First-principles data

dissociation of BN(C(CH3)(NCH3))(CH3)* into Me-amd* and B* on the Cu(111) surface, Me-amd: N,N'-dimethylacetamidinate
functional: rev-vdW-DF2
d(B–N) at the transition state for the bond being cleaved: 2.53 Å
TS imaginary mode frequency with a frozen slab (absolute value): 86 cm⁻¹
net atomic Bader charges summed over the adsorbate in the transition state: -0.42 e
change in forward activation energy on including zero-point energy: -0.05 eV

dissociation of BN(C(CH3)(NCH3))(CH3)* into Me-amd* and B* on the Ru(10-11) surface, Me-amd: N,N'-dimethylacetamidinate
functional: rev-vdW-DF2
d(B–N) at the transition state for the bond being cleaved: 2.10 Å
TS imaginary mode frequency with a frozen slab (absolute value): 269 cm⁻¹
net atomic Bader charges summed over the adsorbate in the transition state: -0.32 e
change in forward activation energy on including zero-point energy: -0.06 eV

loss of one N atom from adsorbed NBN to the Ir(211) surface, leaving BN* and N*
functional: rev-vdW-DF2
remark: the barrier may be too low, as DFT didn't follow the whole path
d(B–N) at the transition state for the bond being cleaved: 2.09 Å
TS imaginary mode frequency with a frozen slab (absolute value): 209 cm⁻¹
net atomic Bader charges summed over the adsorbate in the transition state: -0.96 e
change in forward activation energy on including zero-point energy: -0.03 eV

the reaction BN(C(CH3)(NCH3))(CH3)* → Me-amd* + B* on Ni(111), Me-amd: N,N'-dimethylacetamidinate
functional: rev-vdW-DF2
d(B–N) at the transition state for the bond being cleaved: 2.42 Å
TS imaginary mode frequency with a frozen slab (absolute value): 154 cm⁻¹
net atomic Bader charges summed over the adsorbate in the transition state: -0.21 e
change in forward activation energy on including zero-point energy: -0.06 eV